Simulation summary

stannite ZnCu2GeS4 by r2SCAN -> median photon energy hν for optical transitions 5.112 eV
monoclinic MgSnPbTe3 (C2, monoclinic) by mBJ -> median photon energy hν for optical transitions 2.536 eV